DFT results

1. Sc2S2O6ClF (space group Pm), on the lattice of Sc2Se2O6ClF: r²SCAN lowest ω_opt(Γ) (< 0 if imaginary) 78.26 cm-1, average ε∞ 3.008, directionally averaged long-wavelength refractive index 1.734